formula & space group & system & lab value & method & remark & result \\
\hline
Au-Ag-Zn compound Au2Ag8Zn & - & thin (001)-oriented layer, roughly 12 angstroms thick, using the ordered phase's crystallographic axes, outermost silver atoms replaced by cadmium & - & r²SCAN & - & work function 4.10 eV \\
orthorhombic Na2LiBiO4 (sodium lithium bismuth oxide) & Fmmm & - & - & HSE & - & absorption edge at α = 10 μm⁻¹ 3.219 eV; reflectivity R(λ = 589 nm) 12.24 %; n(589 nm) 2.076; optical constant k at λ = 589 nm 0.000; n(193 nm) 2.024; optical constant k at λ = 193 nm 1.064 \\
tetragonal Na4SnSe4 (sodium tin selenide) & P-421c & (001) surface, film thickness 10.9 Å & - & HSE & - & conduction band minimum below the vacuum level 3.68 eV \\
2H-Au & - & (11-20) surface, film thickness 5.7 Å & Au (phase not stated): work function 5.2 eV (approximate, single charged micrograin, Fowler-Nordheim field emission) & DFT-LDA & - & work function 5.48 eV \\
orthorhombic Hf2NiC (hafnium nickel carbide) & Cmcm & - & - & MACE-MPA-0 (machine-learned potential) & - & formation energy per atom -0.72 eV atom⁻¹ \\
orthorhombic HfTiSi2O8 & Immm & (010) surface, film thickness 9.4 Å & - & DFT-LDA & doubtful: it includes the strain energy of another functional's geometry & surface formation energy 1.31 J/m² \\
tetragonal Sc2ZrAlC (scandium zirconium aluminum carbide) & P4/mmm & - & - & GGA-PBEsol & - & calculated bandgap energy 0.00 eV \\
trigonal MgCd2Se3 (magnesium cadmium selenide) & P3m1 & - & - & r²SCAN & - & a 4.296 Å; lattice constant c 10.51 Å; crystal density 4.807 g/cm3; mean nearest-neighbour distance 2.613 Å; average nearest-neighbor distance around Cd (CN = 4) 2.650 Å \\